Calculated properties

compound & space group & system & theory & remark & result \\
\hline
alpha-quartz SiO2 & - & nitrogen–carbon defect pair (NO–CSi), lowest-energy configuration for each charge state & HSE06 & not checked against measurements & P_min (q = -1, E_F at VBM), lowest principal value of the elastic dipole tensor P_ij (P > 0 for expansion) -7.9 eV; intermediate principal value of the elastic dipole tensor (positive = expansive) for charge state -1, Fermi level at the VBM -5.4 eV; maximum eigenvalue of the elastic dipole tensor P_ij for q = -1 and E_F = E_VBM (positive = expansive) -3.0 eV \\
bulk CaF2 crystal & Fm-3m & etch reaction CaF2(s) + 2 H2(g) → CaH2(g) + 2 HF(g) & r2SCAN+rVV10 & - & net reaction energy per atom removed 9.30 eV \\
C-type Y2O3 & - & vacancy–hafnium defect pair (VO–HfY), charge 0, spin 1/2, on the Y site with 6 O at a mean 2.28 Å, about C1 symmetry, nucleus: Y with 5 O at 2.24 to 2.35 Å, with the most spin & r2SCAN on HSE06 geometries & - & spin density integrated over the atom's Voronoi cell 0.213 electrons \\
polar orthorhombic HfO2 (space group Pca2_1) with 12.5% of the cations replaced by Gd and 6.25% of the anions replaced by F & - & zero stress, single Hf28Gd4O60F4 SQS, single domain, axis 1 ∥ long axis, axis 3 ∥ P (fluorite reference) & r2SCAN & not checked against measurements & stiffness coefficient C44 85 GPa; stiffness coefficient C55 83 GPa; stiffness coefficient C66 117 GPa \\
equilibrium [Ca(C2H4NO2)(H2O)5]⁺ + H2O ⇌ [Ca(C2H4NO2)(OH)(H2O)5] + H⁺ in aqueous solution & - & ligand, in any protonation state: glycinate & ωB97M-V/SMD//B3LYP-D4 with 12 explicit outer waters & this method missed its lab check; the method's mean absolute error on like measurements is 1.6 log units & pK_a at 25 °C 12.9; standard Gibbs energy of reaction (Δ_rG°) at 25 °C 73.4 kJ/mol \\
GeTe & R3m & polar rhombohedral structure, in compression along [2-1-10], other stresses relaxed & r2SCAN & - & E_strain at 0.8% compressive strain 0.3 meV/atom; E_strain at 2% compressive strain 2.2 meV/atom; E_strain at 4% compressive strain 8.7 meV/atom; E_strain at 6% compressive strain 18.7 meV/atom; E_strain at 8% compressive strain 32.5 meV/atom; E_strain at 10% compressive strain 51.4 meV/atom \\
4H-SiC & - & chlorine–arsenic defect pair (ClC–AsSi), hk pair with h on the Si sublattice and k on the C sublattice, net magnetic moment 1 μB when the charge is +3 and 0 μB when it is +2 & r2SCAN & the pair isn't bound at some charges; such values missed their lab check & relaxation energy in charge state +3, from the equilibrium geometry of charge state +2 0.52 eV; HR factor, q = +3, starting at the q = +2 geometry 18; effective mode energy in charge state +3, one-dimensional +3/+2 configuration coordinate 24 meV; relaxation energy in charge state +2, from the equilibrium geometry of charge state +3 0.50 eV; HR factor, q = +2, starting at the q = +3 geometry 13; effective mode energy in charge state +2, one-dimensional +3/+2 configuration coordinate 34 meV \\
F absorbed interstitially below the ferromagnetic Co(0001) surface & - & 2.1 F nm⁻², minimum-energy subsurface site no deeper than 2.15 Å & rev-vdW-DF2 & - & largest atomic displacement in the host lattice 1.06 Å; elastic energy of the host crystal 2.18 eV \\
the gas-phase protolysis MoOCl3I + HI → MoOCl2I2 + HCl & - & - & transition-state theory with Eckart tunneling on PBE0-D3(BJ)//ωB97X-D3(BJ) & the same calculation in ωB97M-V missed its lab check on rates & log10 rate constant (cm3 molecule-1 s-1, 100 °C, high-P limit) -19.6; log10 rate constant (cm3 molecule-1 s-1, 200 °C, high-P limit) -18.4; log10 rate constant (cm3 molecule-1 s-1, 300 °C, high-P limit) -17.6; log10 rate constant (cm3 molecule-1 s-1, 400 °C, high-P limit) -17.0 \\
SiH3CH3* → SiH2CH3* + H* on I-precovered, Si-terminated NbSi2(10-12) (5.2 I/nm²) & - & in-plane cell area 1.53 nm² & harmonic transition-state theory on RPBE//rev-vdW-DF2 & the layer rearranges into a higher form than its reference, and a lower one may exist; the surface itself rearranges & lg(k_rev/s⁻¹) at 300 °C, site-normalised, unit coverages 9.2 \\
the reaction SiH2Cl2* → SiHCl2* + H* on Si-terminated TaSi2(10-12) precovered with 3.9 N(CH3)2 per nm² & - & 1.53 nm² cell & optB88-vdW//rev-vdW-DF2 & the same calculation in rev-vdW-DF2 missed its lab check on clean surfaces' barriers; the layer rearranges into a higher form than its reference, and a lower one may exist; the surface itself rearranges; getting through the layer probably has a higher barrier & E_a of the reverse step, with the products adsorbed apart as the reference 0.51 eV \\
amorphous In-Zn oxide (In:Zn = 2:1) & - & In atom (neighbours O at 2.15, 2.19, 2.20 and 2.20 Å; H at 1.74 Å; nearest metal Zn at 3.08 Å; 1.74 Å from the defect) at an O vacancy with one H 3.7 Å away (charge -1; as H on metal; the missing O was bonded to 1 In and 2 Zn; the metals nearest to the vacant site are Zn at 1.7 Å, In at 1.8 Å, Zn at 1.8 Å, Zn at 3.0 Å and In at 3.4 Å) & LAK ΔSCF on r2SCAN geometries & not checked against measurements; a learned potential made the glass; it may ionize in a larger cell; metals trap two of the electrons, and in HSE06 such forms are almost never as stable as charge +1; without the cell's charged background, about 0.2 eV higher per unit of positive charge & In 3d chemical shift in binding energy, referenced to the average of all In sites in the defect-free film 0.04 eV \\
the aqueous oxidation of the Si-Si bond of SiH(OH)-SiH2 in the ring SiH(OH)(SiH2)3 (a cluster model of amorphous silicon) by H2O2 & - & 3 further explicit waters, etchant at 1 mol/L, an alternative to the lowest path found, one-step oxidation & ωB97M-V/C-PCM//B3LYP-D4 & this method missed its lab check & Gibbs free energy barrier at 25 °C (largest rise from the reactants or any preceding minimum) 87.2 kJ/mol \\
hydrogenated a-C containing 36 atom % H (C96H54 supercell) & - & reaction C-C + HBr → C-Br + H-C of one molecule with one C-C bond, one 1.57 Å bond taken as representative, with the attacked C bonded to 1 H and 3 C and the leaving C bonded to 4 C at angles of 98°, 104° and 121° to the bond & r2SCAN+rVV10 & the glass is a bond-switching model; the product is barely a minimum & ZPE(products) − ZPE(free reactant molecule) − ZPE(empty glass) 0.19 eV \\
IrSi & Pnma & Ar migration by the interstitial mechanism, on the way Ar takes a site of Si and pushes that atom out & RPBE on rescaled r2SCAN geometries & not checked against measurements; the small cell strains the interstitial, raising its energy; the small cell strains the saddle, raising its energy; a lower path may have been missed & E_m along [010] (no ZPE) 2.16 eV; E_m along [010] (incl. r2SCAN ZPE) 2.15 eV \\
substitutional N on an O site near the amorphous Al2O3/amorphous InGaZnO4 interface & - & 6.6 Å from interface 2 in a-InGaZnO4, coordinated by 2 Ga, 1 In and 1 Zn & TASK & one site in one model; includes a wider rearrangement of the stack; not converged with the cell's size; an unsure charge correction; the same calculation in HSE06 missed its lab check & effective electron correlation energy, U_eff, of the defect in charge state +4 0.17 eV \\